Computed values

Task: estimate the r2SCAN result for S replacing I in BaScO2I in No. 15 (1/6 substitution).
Answer: net spin moment of the cell 1 μB and largest spin moment on one atom 0.782 μB

Q: What does LDA give for Ga substituting for Ge in Ge3Si3N8 in R3 (1 in 6) (remark: doubtful)?
A: The net spin moment of the cell is 0.114 μB and the largest spin moment on one atom is 0.040 μB.

Q: What does HSE06 give for a neutral O vacancy defect (site 3 of 6) in monoclinic WO3 in No. 14 (32-atom simulation cell) (remark: doubtful)?
A: The net spin moment of the cell is 0.490 μB and the largest spin moment on one atom is 0.085 μB.

Q: What does PBEsol give for P replacing Se in cubic Na3SbSe4 in No. 217 (1/16 substitution)?
A: The net spin moment of the cell is 1 μB and the largest spin moment on one atom is 0.311 μB.

Task: estimate the PBE result for a neutral Ti vacancy defect in half-Heusler TiPtSn (24-atom simulation cell).
Answer: net spin moment of the cell 0.006 μB and largest spin moment on one atom 0.002 μB

Q: What does WC give for a neutral C vacancy defect in Ba2Li2CS in No. 187 (24-atom simulation cell) (remark: doubtful: the moment doesn't fit the electron count, so bands are partly filled on this k-mesh)?
A: The net spin moment of the cell is 1.417 μB and the largest spin moment on one atom is 0.039 μB.

Task: estimate the r2SCAN+rVV10 result for N replacing O (next to 1 Ge) in Ni4TiGeO8 in No. 216 (x_N = 12.5%) (remark: not the ground state).
Answer: net spin moment of the cell 7 μB and largest spin moment on one atom 1.605 μB

Q: What does r2SCAN give for Ga replacing Zn in Cd3ZnSe2Te2 in No. 156 (1/4 substitution) (remark: doubtful: the moment doesn't fit the electron count, so bands are partly filled on this k-mesh)?
A: The net spin moment of the cell is 0.556 μB and the largest spin moment on one atom is 0.124 μB.